DFT results

With HSE, we obtain for neutral Sn_Ca in Ca3CoIn3Sn2 (space group P-62m) (27-atom cell, from the pure elements) (remark: doubtful: it includes the strain energy of another functional's geometry) a defect formation enthalpy ΔHf of 0.93 eV.

With DFT-LDA, we obtain for Sr_In in φ-AgIn2 (1 in 16) a D(E) averaged from about 0.4 eV below to about 0.4 eV above EF of 0.386 states/eV per atom.

With HSE, we obtain for NbCo5 (space group F-43m) a D(E) averaged from about 0.4 eV below to about 0.4 eV above EF of 0.568 states/eV per atom, a spin polarisation of the electronic states near the Fermi level of -43.94 % and a maximum local spin moment of 1.933 μ_B.

With vdW-DF2, we obtain for Ti2TaCo (space group P4/mmm) a D(E) averaged from about 0.4 eV below to about 0.4 eV above EF of 1.026 states/eV per atom.

Calculations on neutral V_Ir (site 1 of 2) in NbWIr6 (space group P-6m2) (24-atom cell, from the pure elements) with r²SCAN yield a defect formation enthalpy ΔHf of 2.76 eV.

Calculations on the (1 0 0) surface plane of LaIrAuAl5 (space group Imm2) (10.3 Å film) with BLYP yield a calculated VBM–CBM gap of 0.00 eV.

With HSE, we obtain for the (1 0 0) surface plane of Ni3Al2 (space group Fdd2) (6.3 Å film) (remark: doubtful: the cells may differ in a second way, such as a distortion that only some of them made, so their differences needn't come from the stated change) a work function Φ of 4.77 eV.

With r²SCAN, we obtain for the (1 1 0) surface plane of Fe5Pt2PdNi2 (space group Pmmm) (4.3 Å film) a D(E) averaged from about 0.2 eV below to about 0.2 eV above EF of 0.714 states/eV per atom, a spin polarisation of the electronic states near the Fermi level of -71.24 % and a maximum local spin moment of 3.234 μ_B.